optB88-vdW gives La3ZnIn2 (P4/mmm) a ΔHf of -0.48 eV/atom. r²SCAN+D3(BJ) gives Al2Ga2TeSSe4 (Pm) a ΔHf of -0.77 eV/atom. DFT-LDA predicts that Hg3Zn3SeTe5 (P3m1) (remark: doubtful: it includes the strain energy of another functional's geometry) has a ΔHf of -0.24 eV/atom. DFT-LDA predicts that AgTaWMo (Pmmm) (remark: doubtful: it includes the strain energy of another functional's geometry) has a ΔHf of 0.35 eV/atom. SCAN gives Ba2OTe (P4/nmm) (remark: doubtful: it includes the strain energy of another functional's geometry) a ΔHf of -2.49 eV/atom. DFT (r2SCAN) gives LiFeI4 (I-4) (remark: not the ground state) a ΔHf of -0.85 eV/atom. r²SCAN+rVV10 predicts that Mg3NCl2I (Pm) has a ΔHf of -1.48 eV/atom. WC predicts that Hg3Sn2Se2Te3 (R3m) has a ΔHf of -0.27 eV/atom. r²SCAN+SOC gives La4Au2Zn5Ag (Fmm2) (remark: doubtful: it includes the strain energy of another functional's geometry) a ΔHf of -0.55 eV/atom. DFT (r2SCAN) predicts that LaYPd2 (Fm-3m) has a ΔHf of -0.81 eV/atom. DFT (r2SCAN) predicts that MgZn2O3 (P6_3mc) has a ΔHf of -2.04 eV/atom. SCAN gives ordered CuAlSe0.5S0.5Te (C2) (remark: doubtful: it includes the strain energy of another functional's geometry) a ΔHf of -0.57 eV/atom. PET-OMat-S (machine-learned potential) gives ordered CoGa0.25Al0.75 (Pmmm) a ΔHf of -0.52 eV/atom. TPSS gives TaGe2 (tantalum digermanide) (I4/mcm) a ΔHf of -0.05 eV/atom. PBEsol+D3(BJ) predicts that Pb3Hg5S6Se2 (P3m1) (remark: doubtful: it includes the strain energy of another functional's geometry) has a ΔHf of -0.24 eV/atom. hybrid DFT (HSE06) gives Ti6C5 (C2/m) (remark: doubtful: it includes the strain energy of another functional's geometry) a ΔHf of -1.04 eV/atom. r²SCAN+rVV10 predicts that BaPdBiO6 (P312) has a ΔHf of -1.23 eV/atom. hybrid DFT (HSE06) gives MgTaPt2 (P4/mmm) a ΔHf of -0.87 eV/atom. optB88-vdW gives SbCu (P6_3/mmc) a ΔHf of 0.12 eV/atom. vdW-DF-cx predicts that ordered Li0.5Na0.5AlS2 (I-4) (remark: doubtful: it relaxed to a cell whose proportions differ from the given one's by over 8%) has a ΔHf of -1.43 eV/atom. PET-OMAD-S (machine-learned potential) gives A15 Nb3Bi a ΔHf of -0.03 eV/atom. TM predicts that Cs2AgPbF6 (Fm-3m) has a ΔHf of -2.29 eV/atom. N12 gives Zr3CuAu5Al3 (Imm2) a ΔHf of -0.47 eV/atom. DFT-LDA predicts that Mg5Cu (P-62m) has a ΔHf of 0.03 eV/atom.